We ran HSE06 on the CoAuCuSn3(10-10) surface in P-3m1 (d_slab = 7.0 Å) and found that its electronic DOS in a window of about ±0.2 eV centered on the Fermi energy is 0.420 states/eV per atom.

We ran PBEsol on PdCoNiRhO6 in R3 and found that its net magnetization is 0.2 Bohr magnetons per atom.